* tetragonal NaBSe2 [#122]: HSE06 theoretical band gap 3.4 eV